formula, system, functional, remark, BE(Hf 4f7/2) relative to E_vac of the surface prior to adsorption (single-line experimental calibration) [eV]
clean (001)-oriented monoclinic HfO2 surface, "surface Hf atom (bonded to 6 O; 0.9 Å below the adsorbate-free surface's top heavy atom) beside reacted H2S (split into SH (on Hf) and H (on O)), adsorbate coverage of 0.95 per nm²", r2SCAN ΔSCF on r2SCAN+rVV10 geometries, "its lab check passed, but had no case like this; the surface is metastable, as it has a lower form; its calibration, in a metal, may not carry over; other products may be lower; less sure for a transition metal in a compound", 22.16